First-principles data

PET-OMat-S (machine-learned potential) gives SnPb3SSe2Te [Pmm2] a heat of formation of -0.47 eV atom⁻¹. HSE03 gives Rb2NaGaI4 [P2/m] (in the unit cell of K2NaGaI4) a calculated lowest direct bandgap of 3.627 eV. optB88-vdW predicts that SrCuSn [P63/mmc] has a volume per atom of 27.8 Å3/atom. MACE-MPA-0 (machine-learned potential) gives LaCu3Si [P4mm] an elastic stiffness coefficient c44 of 48.67 GPa, a Poisson's ratio from the Hill-averaged bulk and shear moduli of 0.298, a polycrystalline longitudinal sound velocity of 4.577 km/s, a transverse acoustic velocity vT in polycrystalline form of 2.453 km/s and a Debye temperature (elastic) of 314.9 K.